hcp zinc metal, +1% uniaxial strain along [0001] | PBEsol | average lateral strain: -0.082 %
Ba₂ZrSnO₆ in P4/mmm, No. 123 | MACE-MPA-0+D3(BJ) (machine-learned potential) (remark: without LO-TO splitting) | top zone-centre optical mode: 709 cm^-1
In4NAs3 in Pmm2 | LDA | density of states within about 0.2 eV of the Fermi energy: 0.048 states/eV per atom
HfGeSi2O8 in Imm2, -2% biaxial strain in the (001) plane | PET-MAD-S 1.6+D3(BJ) (machine-learned potential) | V/N: 9.1 Å^3/atom
PtNi₂ in I4/mmm, No. 139 | PBEsol | lowest optical phonon frequency at Γ (imaginary shown as negative): 144.4 cm^-1
InAlN₂ in P3m1, No. 156 | revPBE (remark: doubtful: it includes the strain energy of another functional's geometry) | enthalpy of formation: -0.39 eV/atom
ZnPbSi in P6₃/mmc, No. 194 | PBE | V/N: 22.2 Å^3/atom
TaNbCN in P3m1, No. 156, +1.2% biaxial strain in the (0001) plane | PBEsol | theoretical bandgap energy: 0.00 eV
Co₃Mn₂S₂ in R3̄m, No. 166 | LDA | magnetic moment: 1.04 μB per atom
YMnBi2 in I4/mmm | MACE-MPA-0 (machine-learned potential) | lowest optical phonon frequency at Γ (imaginary shown as negative): 24.56 cm^-1
Pb₃Cl₅Br in Cmc2₁, No. 36, at 4.5 GPa | BLYP (remark: doubtful) | electron effective mass: 0.69 mₑ
CdHgBr4 in P-4m2, +0.75% biaxial strain in the (001) plane | HSE06@PBE | theoretical direct gap Eg,dir: 2.766 eV